First-principles data

HSE06 ΔSCF on r2SCAN+rVV10 geometries run on pristine α-Al2O3(0001), surface Al atom (bonded to 3 O, and to Cl of the adsorbate; 0.3 Å above the adsorbate-free surface's top heavy atom; one of 3 alike) beside intact adsorbed NbCl5, θ = 0.73 nm⁻² (remark: its lab check passed, but had no case like this; at best metastable, as a reacted form is lower) finished: Al 2p3/2 BE shift from the substrate signal = 0.27 eV